crystal & space group & method & result \\
\hline
Bi$_{2}$Sb$_{2}$Se$_{2}$S & R-3m, #166 & r2SCAN+D4 & shear modulus 19 GPa; Young's modulus 48 GPa \\
La$_{2}$Mg$_{2}$Te$_{5}$ & Pmc2$_{1}$, #26 & r2SCAN+rVV10 & formation energy -1.47 eV per atom \\
Au$_{2}$RuSe$_{3}$ & P-1, #2 & r2SCAN+rVV10 & volume 19.6 Å³ per atom \\
Fe$_{2}$Ni$_{2}$PdAs$_{4}$ & P2$_{1}$/m, #11 & r2SCAN+rVV10 & formation energy -0.18 eV per atom \\
CuBe$_{4}$O$_{5}$ & P-4m2, #115 & r2SCAN+U & shear modulus 83 GPa; Young's modulus 220 GPa \\
LiZn$_{2}$CoMn$_{2}$O$_{8}$ & P4$_{3}$2$_{1}$2, #96 & r2SCAN+U & density 5.31 g/cm³; energy above competing phases 2 meV/atom \\
Hf$_{5}$Ti$_{2}$B$_{2}$ & Cmmm, #65 & r2SCAN & volume 17.1 Å³ per atom \\
Pa$_{2}$AlC$_{2}$ & I4/mmm, #139 & r2SCAN & logarithmic mean energy of the phonons that couple in r2SCAN 26.0 meV; product of λ and the phonons' mean square energy in r2SCAN 323 meV² \\